Computed values

At the optB88-vdW level, SnTe [R3̄m] (ε_biax = -0.75% in the (0001) plane) shows an elastic strain energy of 0.744 meV atom⁻¹ and an average in-plane stress (tensile positive) of -0.442 GPa.

At the rigid-ion Morse (force field) level, ZrSrSi₂O₇ [C2] (ε_biax = -1% in the (001) plane) shows an elastic strain energy of 1.612 meV atom⁻¹ and an average in-plane stress (tensile positive) of -1.975 GPa.